We ran r²SCAN-D4//PBE0-D3(BJ) on the gas-phase reaction Nb(NEt2)5 → NbH(NEt2)4 + EtN=CHMe (remark: not checked against measurements) and found that its reaction enthalpy ΔHr at T = 298 K is 114.2 kJ mol⁻¹.

We ran DFT (PBEsol) on the P21/c monoclinic phase of Hf0.5Zr0.5O2 with Mn dopants at 3.12% of cation sites and charge-neutralizing O vacancies at 1.56% of sites (zero external stress, random alloy modelled by one Zr16Hf15MnO63 SQS) (remark: not checked against measurements) and found that its shortest edge length of the pseudo-cubic unit cell is 5.118 Å, its intermediate pseudocubic lattice constant is 5.187 Å and its largest pseudocubic lattice parameter is 5.287 Å.

We ran rev-vdW-DF2 on ZnEt2 adsorbed on bare Rh(111) (coverage 1.01 per nm², reacted: split into ZnC2H5 (on Rh) and C2H5 (on Rh), 1 Zn-C bond opened) and found that its shortest C-Rh bond length between adsorbate and surface is 2.12 Å.

We ran rev-vdW-DF2 + harmonic transition-state theory on inward diffusion of O at the Ni/Si-terminated NiSi(111) surface (axes b < a < c, 1.3 O atoms/nm², from its most stable site on the surface to that up to 2.15 Å deep) (remark: not checked against measurements; rough, as the saddle is mainly a motion of other atoms; the saddle leads to a state with a displaced host atom) and found that its base-10 logarithm of the rate constant in s⁻¹ at 200 °C is -24.7, its base-10 logarithm of the rate constant in s⁻¹ at 300 °C is -18.1 and its base-10 logarithm of the rate constant in s⁻¹ at 400 °C is -13.5.

We ran r²SCAN-D4//ωB97X-D3(BJ) on gaseous YCp3 (name: tris(cyclopentadienyl)yttrium) (remark: not checked against measurements) and found that its ionisation energy (vertical) is 6.78 eV, its adiabatic ionization potential is 6.69 eV and its vertical EA is 0.28 eV.

We ran r²SCAN-D4//ωB97X-D3(BJ) on the homogeneous gas-phase protolytic reaction between SiHCl3 and CH3CH(CH3)OH producing SiCl3OCH(CH3)2 and H2 and found that its enthalpy change of the reaction at 298 K is -113.6 kJ mol⁻¹.

When Ni on Hf's site in monoclinic HfO2 (P21/c) (charge +1, spin 1/2, about C1 symmetry, nucleus: O with 3 Hf at 2.03 to 2.16 Å, 3.01 Å from the atom with the most spin) is calculated with r²SCAN on HSE06 geometries (remark: a lower, rearranged state exists; the ground state is unsure; in a test radical the isotropic part was over 25% off the all-electron value), the isotropic part of the ¹⁷O hyperfine tensor is -4.27 MHz and the b(¹⁷O) in A∥ = a + 2b is -4.64 MHz.

When an isolated neutral Cr–Cs atom pair (lowest electronic state found, head-on collision, vs. center-of-mass energy) is calculated with scalar-relativistic ωB97M-V (remark: not checked against measurements), the turning-point distance for a collision energy of 1000 eV is 0.618 Å and the turning-point distance for a collision energy of 3000 eV is 0.4412 Å.

We ran HSE06-D3(BJ)//r²SCAN+rVV10 on the reaction [C2H5O]* + MoF6 → F* + [C2H5O]MoF5 at a full inhibitor layer of ethanol (bound by EtOH + OH* → C2H5O* + H2O; 3.4 per nm²) on non-crystalline SiO2 with 4.1 surface OH groups per square nanometer (1.45 nm² supercell) (remark: not checked against measurements; one patch of a glass that a learned potential made; the slab has a lower form) and found that its transition-state energy relative to the separated reactants is 0.61 eV, its ETS − EIS, with the adsorbed state as initial state (IS) is 1.02 eV, its ΔE, separated reactants → adsorbed products is -1.10 eV and its overall reaction energy, separated reactants to separated products is -0.46 eV.

We ran r2SCAN meta-GGA on Mg on Ga's site at the As core of the perfect 60° dislocation in GaAs (F-43m) (Burgers vector 1/2⟨110⟩, line along ⟨110⟩, glide plane (111), core structure: glide set, with a 5/7 ring and a single period, one defect per 16.0 Å of line) and found that its distance between Mg and its closest neighboring atom at the core, charge -1 is 2.58 Å, its Löwdin atomic charge of Mg at the dislocation core (defect charge state -1) is 1.41 e, its lowest-energy site to core center distance (q = -1) is 3.8 Å and its Voronoi excess volume, before segregation, of its most favourable core site at charge -1 is 10.9 %.

We ran HSE06 on r²SCAN geometries on an In atom (neighbours O at 2.11, 2.12, 2.24, 2.25, 2.25, 2.41 and 2.52 Å; nearest metal Ga at 3.01 Å; 4.79 Å from the defect) at an O vacancy (charge +1; the missing O was bonded to 3 In and 1 Ga; nearest metals In at 2.1 Å, In at 2.2 Å, In at 2.5 Å, Ga at 3.2 Å and Ga at 3.2 Å) in a-InGaO (In:Ga = 1:1) (remark: not checked against measurements; a learned potential made the glass; this method's Ga and In couplings were 30 to 70% too small in two measured radicals; the isotropic part lacks core polarization; this form is never the stable one in HSE06) and found that its isotropic hyperfine interaction with the indium-115 nucleus is 141 MHz, its ¹¹⁵In HFCC (smallest-magnitude principal component) is 138 MHz, its A_mid(¹¹⁵In) (hyperfine principal value of intermediate magnitude) is 138 MHz and its largest-magnitude eigenvalue of the In-115 hyperfine matrix is 147 MHz.

When Ti substituting for one Ru atom 2.3 Å beneath the stepped Ru(10-15) surface is calculated with RPBE on rescaled rev-vdW-DF2 geometries (remark: the same calculation in rev-vdW-DF2 missed its lab check on pure metals), the substitution energy of Ti for Ru relative to bulk Ti and bulk Ru is -1.52 eV and the energy of segregation from the corresponding site 3.9 Å deep to this site (negative if favorable) is -0.35 eV.

When an O atom (bonded to 3 Ga; 2.88 Å from the defect) at an O vacancy (charge 0; the missing O was bonded to 3 Ga; nearest metals Ga at 1.5 Å, Ga at 1.6 Å, Ga at 2.2 Å, Ga at 3.4 Å and Ga at 3.5 Å) in amorphous Ga2O3 is calculated with HSE06 on r²SCAN geometries (remark: such values missed their lab check; a learned potential made the glass), the ¹⁷O quadrupolar coupling constant C_Q is 6.11 MHz.

When Br atom elimination from GeF3Br upon gas-phase electron capture to leave the GeF3⁻ anion is calculated with PBE0-D3(BJ)//ωB97X-D3(BJ) (remark: not checked against measurements), the thermochemical threshold at 0 K is -0.30 eV.

We ran HSE06 hybrid DFT on interstitial B in CaF2 (Fm-3m) (remark: a lower state may be missing; the host's gap may be too narrow; this method missed its lab check) and found that its (-/3-) defect level above the top of the valence band is 8.84 eV and its (-/3-) defect level below the bottom of the conduction band is 0.60 eV.

We ran scalar-relativistic Hartree-Fock on an isolated neutral In–Lu atom pair (lowest electronic state found, head-on collision, vs. center-of-mass energy) (remark: not checked against measurements) and found that its turning-point distance for a collision energy of 1 eV is 2.353 Å, its turning-point distance for a collision energy of 3 eV is 2.169 Å, its turning-point distance for a collision energy of 10 eV is 1.865 Å, its turning-point distance for a collision energy of 30 eV is 1.552 Å, its turning-point distance for a collision energy of 100 eV is 1.230 Å and its turning-point distance for a collision energy of 300 eV is 0.968 Å.

When OH adsorbed on TiN(111) with O occupying all sites of the next N layer (molecular adsorption, coverage 1.08 nm⁻²) is calculated with r²SCAN+rVV10 (remark: an idealized termination; a bond of the surface opens), the surface deformation energy is 1.67 eV, the energy cost of distorting the adsorbate from its free geometry to its adsorbed geometry is 0.01 eV, the E_int between the deformed adsorbate and surface is -5.55 eV, the ΔEc,nl on adsorption (nonlocal dispersion term) is 0.03 eV, the adsorption-induced change in zero-point energy is 0.10 eV and the highest adsorbate harmonic frequency is 3863 cm^-1.

When an O atom (neighbours Zn at 1.96 Å (which has 4 O), Zn at 2.09 Å (4 O), In at 2.11 Å (5 O), In at 2.30 Å (5 O)) in a-InGaZnO4 at a low density of 5.53 g/cm³ (no defects, quench #7) is calculated with LAK ΔSCF on r²SCAN geometries (remark: not checked against measurements; a learned potential made the glass), the O 1s core-level binding energy shift relative to the O average in the defect-free film is 0.31 eV.

When Zr5Al4 (P63/mcm) is calculated with r²SCAN+rVV10//rev-vdW-DF2 (remark: not checked against measurements), the harmonic formation free energy at 200 °C is -0.449 eV atom⁻¹, the harmonic formation free energy at 300 °C is -0.445 eV atom⁻¹ and the harmonic formation free energy at 400 °C is -0.442 eV atom⁻¹.

We ran r²SCAN+rVV10//rev-vdW-DF2 on the reaction SiCl3N(CH3)2* → SiCl2N(CH3)2* + Cl* on Si-terminated C49-TiSi2(021) (axes a < c < b) (remark: the same calculation in rev-vdW-DF2 missed its lab check) and found that its activation energy from the adsorbed reactant is 0.85 eV and its apparent activation energy relative to the gas-phase reactant is 0.15 eV.

When an In atom (neighbours O at 2.06, 2.08, 2.19 and 2.43 Å; nearest metal Zn at 3.11 Å; 2.04 Å from the defect) with the most spin in its sphere at an O vacancy (charge +1; the missing O was bonded to 1 In and 2 Zn; nearest metals Zn at 1.9 Å, In at 2.0 Å, Zn at 2.4 Å, Zn at 2.8 Å and In at 3.4 Å) in amorphous In-Ga-Zn-O (In:Ga:Zn = 1:1:2) is calculated with LAK on r²SCAN geometries (remark: a learned potential made the glass; this form is never the stable one in HSE06), the s contribution to the local spin moment in the PAW sphere is 0.091 electrons, the l = 1 projected spin population in the atom's PAW augmentation sphere is 0.074 electrons and the d-orbital spin population in the atom's PAW sphere is 0.003 electrons.

We ran ωB97M-V//ωB97X-D3(BJ) on the gas-phase dissociative electron attachment e⁻ + GeMe(OH)3 → GeMe(OH)2 + OH⁻ (remark: not checked against measurements) and found that its thermochemical threshold at 0 K is 2.82 eV.

We ran r2SCAN meta-GGA on interstitial C at the coincidence interface of B20 CoSi(001) with O-terminated α-quartz SiO2(0001) (A = 1.54 nm² per solute, coincidence lattice of 8:7 surface meshes, azimuthal rotation 0°, SiO2 strained by 2.9% and 1.8%) (remark: this method missed its lab check; an idealized interface, with no sites tried inside the SiO2; the partner has distorted; may not be fully relaxed; the host has moments that may be an artifact; the interface was relaxed in a higher electronic state; the fracture surfaces are metastable; the conductor would break within itself first; the bare oxygen-rich face may have a lower form) and found that its ΔW_sep per solute atom (Rice-Wang), solute on the CoSi fracture surface, negative for embrittlement is 0.27 eV and its change in work of separation per unit area, solute on the CoSi fracture surface is 0.03 J/m2.

We ran harmonic transition-state theory on optB88-vdW//rev-vdW-DF2 on the surface dissociation step CH3C(N)N* + * → CH3CN* + N* on Al/Co-terminated CoAl(110) (remark: the same calculation in rev-vdW-DF2 missed its lab check on barriers) and found that its log₁₀ of the forward rate constant kf (s⁻¹) at 200 °C is 1.3, its log₁₀ of the forward rate constant kf (s⁻¹) at 300 °C is 3.5, its log₁₀ of the forward rate constant kf (s⁻¹) at 400 °C is 5.1 and its base-10 logarithm of the per-site reverse rate constant in s⁻¹ at 300 °C and unit coverages is -0.7.

When gaseous OEt⁺ (singlet, rearranged, cation of: ethoxyl radical) is calculated with ωB97X-D3(BJ), the Hirshfeld charge on O is 0.00 e.

We ran HSE06 hybrid DFT on an interstitial lithium atom (Li(i)) in diamond cubic silicon (Δμi = 0 for all elements, relative to the elemental phases) (remark: a lower state may be missing; not checked against measurements) and found that its defect formation energy E^f for a mid-gap Fermi level is -0.01 eV, its most stable charge state with the Fermi level at midgap is 1 e and its formation energy (charge +1, Fermi level at VBM) is -0.58 eV.

We ran scalar-relativistic MP2 on an isolated neutral O–Cr atom pair (CM-frame energies, classical scattering off the repulsive wall of the lowest electronic state found) (remark: not checked against measurements) and found that its σm at 100 eV is 1.95 Å², its σm at 300 eV is 1.17 Å², its σm at 1000 eV is 0.579 Å² and its σm at 3000 eV is 0.242 Å².

When a Ge dangling bond (backed by three Ge) near the interface of HfO2 on Ge(001) (0.7 Å into the Ge from interface 2, the lower (001) face of Ge against HfO2, total charge +1, reaction: Ge-H + H in a bond of the channel → bare Ge + H2) is calculated with r2SCAN meta-GGA (remark: one path at one site in one model; an end point may not be fully relaxed; may include a change elsewhere in the stack; more than one step, with one saddle converged; the path dips below its end; the reactants have a lower arrangement; only H's modes are counted; not checked against measurements), the ZPE correction to Ea,fwd with ordinary hydrogen (protium) is -0.084 eV, the ZPE correction to the forward barrier (D) is -0.059 eV, the zero-point shift of the backward barrier, protium is -0.070 eV, the ZPE(transition state) − ZPE(final state) for deuterium is -0.049 eV, the zero-point energy of the products minus that of the reactants, with hydrogen is -0.014 eV and the ΔE_ZPE (reaction, D) is -0.010 eV.

When the reaction BuPO3H2 → O2P(OH)Bu* + H* (by O-H scission; BuPO3H2 = butylphosphonic acid) on amorphous WO3 surface bearing 4.1 OH groups per square nanometer, a model of the native oxide on W metal (1.46 nm² supercell) is calculated with r²SCAN+rVV10 (remark: one patch of a glass that a learned potential made), the H–O separation at the saddle point for the bond that forms is 1.08 Å, the O–W separation at the saddle point for the bond that forms is 2.02 Å, the dTS(O–H) of the bond cleaved in the reaction is 1.38 Å and the lower limit of the transition-state imaginary frequency is 80 cm^-1.

When an O atom (bonded to 1 In, 1 Ga and 2 Zn at 1.91 to 2.15 Å) in amorphous In-Ga-Zn-O (In:Ga:Zn = 2:2:1) (no defects, quench #8) is calculated with HSE06 on r²SCAN geometries (remark: such values missed their lab check; a learned potential made the glass), the ¹⁷O quadrupolar coupling constant C_Q is -3.62 MHz.

When gaseous RhS (name: rhodium monosulfide) is calculated with binary-encounter-Bethe (BEB) theory on Hartree-Fock orbitals with an ωB97M-V threshold (remark: not checked against measurements; Hartree-Fock's electronic state may differ from DFT's), the total ionization cross section at an incident electron energy of 70 eV is 9.38 Å², the total ionization cross section at an incident electron energy of 100 eV is 8.99 Å², the total ionization cross section at an incident electron energy of 200 eV is 7.10 Å², the total ionization cross section at an incident electron energy of 500 eV is 4.19 Å² and the total ionization cross section at an incident electron energy of 1000 eV is 2.55 Å².

When a tungsten substitutional (WGe) in diamond-cubic germanium (Fd-3m) (neutral charge state, spin moment 2 μB, defect density 1×10²⁰ cm⁻³) is calculated with HSE06 (partly with r²SCAN force constants) + T-matrix and Boltzmann transport (remark: the same calculation in r2SCAN missed its lab check; leaves out scattering by the defect's spin or reorientation; from a small supercell, whose images affect the defect strongly), the lattice thermal conductivity κL at 300 K for a boundary mean free path of 20 nm is 6.71 W/(m K), the lattice thermal conductivity κL at 300 K for a boundary mean free path of 100 nm is 12.5 W/(m K) and the lattice thermal conductivity κL at 300 K for a boundary mean free path of 1000 nm is 20.6 W/(m K).